{"formula": "surface-hydroxylated anatase TiO2(001) (4.7 OH_t/nm²)", "case": "surface Ti atom (bonded to 5 O, and to Cl of the adsorbate; 1.6 Å below the adsorbate-free surface's top heavy atom) beside intact adsorbed SiH2Cl2, coverage 0.78 per nm²", "xc": "r²SCAN ΔSCF on r²SCAN+rVV10 geometries", "remark": "its lab check passed, but had no case like this; the real surface's full reconstruction is left out; partly dissociated, with a bond stretched by over 18%; less sure for a transition metal in a compound", "titanium 2p3/2 core-electron binding energy shift (ΔCEBE) from the same level in the substrate [eV]": -0.07, "initial-state Ti 2p3/2 chemical shift referenced to the substrate signal [eV]": -0.14, "ΔBE_final(Ti 2p3/2) vs. substrate peak [eV]": 0.07}
{"formula": "bare TiN(100)", "case": "surface Ti atom (bonded to H and 5 N; 0.1 Å above the adsorbate-free surface's top heavy atom) beside the adsorbed product of the step BH3 → BH2* + H*, coverage 0.86 per nm²", "xc": "PBEsol ΔSCF on r²SCAN+rVV10 geometries", "remark": "its lab check passed, but had no case like this; the product may have lower forms", "titanium 2p3/2 core-electron binding energy shift (ΔCEBE) from the same level in the substrate [eV]": 0.08}